{"compound": "LuAlTa₂N₄O₂", "space_group": "Fmm2", "method": "r2SCAN", "V/N [A^3/atom]": 12.3}
{"compound": "Mg2ScIn3", "space_group": "Cmmm", "method": "SG4", "formation energy per atom [eV per atom]": -0.30}
{"compound": "Cu2CdSiSe2Te2", "space_group": "C2", "system": "-2% uniaxial strain along [001]", "method": "PET-OMAD-S (machine-learned potential)", "V/N [A^3/atom]": 24.4}
{"compound": "TiFe₂B₄", "space_group": "Immm", "method": "SCAN+rVV10", "spin polarisation near the Fermi level [%]": -54.07, "largest on-site spin moment [μ_B]": 1.896}
{"compound": "C₁₄H₁₀N₄O₄", "space_group": "P1̄", "method": "LDA", "me* [m0]": 3.81}
{"compound": "Hf₄ZrSTe₉", "space_group": "Cm", "method": "rVV10", "density of states N(E) averaged over approximately EF ± 0.4 eV [states/eV per atom]": 0.280}
{"compound": "Ca₂AlGaN₂", "space_group": "P4mm", "method": "LDA", "theoretical band gap [eV]": 0.00}
{"compound": "NbRu₃O₈", "space_group": "C2/m", "system": "at p = 10 GPa", "method": "AM05", "density of states N(E) averaged over approximately EF ± 0.4 eV [states/eV per atom]": 0.682}